First-principles data

At the DFT-LDA level, trigonal Si1 Sn1 Te3 (space group No. 162) shows a density of states within about 0.2 eV of the Fermi energy of 0.415 states/eV per atom.
At the DFT (PBEsol) level, hexagonal Cu1 Ge2 Mg3 Sc3 (10-10) (space group No. 189) (film 6.0 angstroms in thickness) shows a surface energy per unit area of 1.40 J m⁻².
According to optB88-vdW, the (10-10) surface of Ta2W (space group P-3m1) (7.9 Å film) has a density of states within about 0.2 eV of the Fermi energy of 1.220 states/eV per atom.
At the r2SCAN meta-GGA level, Ni2AuCuPb4 (space group P2/m) shows a volume per atom of 20.7 Å3/atom.
According to r2SCAN meta-GGA, a neutral O vacancy in Rb5NaO2Te (space group P4/mmm) (36-atom cell) has an average displacement of first-nearest-neighbor atoms away from the defect site of 0.333 angstrom and a maximum change in position of a host atom of 0.333 angstrom.
According to HSE06 hybrid DFT, the Mg(In) defect in tetragonal Al3 Au2 In1 (space group No. 115) (1 of 4 replaced) has a substitutional energy of -0.41 eV.
According to r2SCAN meta-GGA, cubic Ba2 O6 Se1 Zn1 (space group No. 225) has a volume per atom of 12.7 Å3/atom.
According to PET-OMat-S (machine-learned potential), the Li(Ag) defect (site 3 of 3) in tetragonal Ag5 Cu2 (space group No. 139) (1 of 25 replaced) has a substitutional energy of -0.61 eV.